Calculated properties

ScRhNiCu (space group F-43m, #216) / DFT-HSE06 / theoretical bandgap: 0.00 eV
Ga4BAs5 (space group I-4m2), +2% uniaxial strain along [100] / revPBE0 / theoretical bandgap: 1.71 eV